Simulation summary

mBEEF predicts that rhombohedral Pt3AuSn8 intermetallic (#148) (at 3 gigapascals) has a calculated E_g of 0.00 eV.